{"compound": "orthorhombic Ge7Si", "space_group": "Cmm2", "method": "MS2", "theoretical Eg (direct) [eV]": 0.266}
{"compound": "δ′-NbN", "space_group": "P63/mmc", "system": "+2.4% biaxial strain in the (0001) plane", "method": "LDA", "density of states within about 0.2 eV of the Fermi energy [states/eV per atom]": 0.252, "average Fermi velocity [10⁵ m/s]": 4.787}
{"compound": "orthorhombic SnWS4", "space_group": "Imma", "method": "r²SCAN", "unit-cell edge length a [Å]": 6.772, "cell parameter along the b axis [Å]": 7.609, "length of lattice vector c [Å]": 10.66, "D_calc [g/cc]": 5.208, "average nearest-neighbor distance [Å]": 2.436, "minimum first-shell distance around Sn [Å]": 2.621}
{"compound": "cubic ZnAg3", "space_group": "Pm-3m", "method": "GGA-PBEsol", "remark": "doubtful", "density of states within about 0.2 eV of the Fermi energy [states/eV per atom]": 0.266}